Simulation summary

With r2SCAN+rVV10, we obtain for a free-standing (001) film of 3 cation layers cut from polar orthorhombic (Pca21) ZrO2 (polar axis c, with 1 × (OH⁻ added on the positive face and H⁺ added on the negative face) per 27 Å² cell) (remark: the same calculation in HSE06 missed its lab check; sensitive to the arrangement of H; the k-mesh can miss a band edge) a bulk-referenced IP on the positive side of the polarization of 6.88 eV and an ionisation energy from the bulk band edge (polarisation's negative face) of 7.13 eV. With HSE06 on r2SCAN+rVV10 geometries, we obtain for an isolated slab with 2 metal-atom layers built from bulk P21/c HfO2 in the (001) orientation (with 2 H2O taken up on each face per 26 Å² cell) (remark: this method missed its lab check; sensitive to the arrangement of H; the k-mesh can miss a band edge) an ionisation energy I from bulk Ev (mean of top and bottom faces) of 7.01 eV.